{"compound": "indium monophosphide", "space_group": "P63mc", "system": "B4 structure, fully relaxed (pure) shear in the (0001)[2-1-10] system", "method": "DFT-r2SCAN", "shortest In–P bond length at peak stress among bonds present in the unstrained crystal [Å]": 2.53, "largest separation of initially neighbouring indium and phosphorus atoms at the highest stress reached [Å]": 2.64}